Computed values

| Formula | Symmetry | Case | Method | Electronic density of states near the Fermi level (within about 0.4 eV) [states/eV per atom] |
|---|---|---|---|---|
| A15 Nb3Al | Pm-3n | Au substituting for Nb, 1 in 24 | HSE06 | 0.744 |
| CaScNi$_{2}$Al$_{4}$ | Amm2, no. 38 | Y replacing Ca (YCa), 1-in-4 replacement | HSE12 | 0.345 |